O-site vacancy in a low-density amorphous InGaZnO4 model (5.24 g/cm³), 168-atom supercell, sample 5 by hybrid DFT (HSE06) (remark: a learned potential made the glass; not checked against measurements; corrected for the glass's own relaxation) → activation energy for long-range migration out of the deepest trap site, charge +2 2.09 eV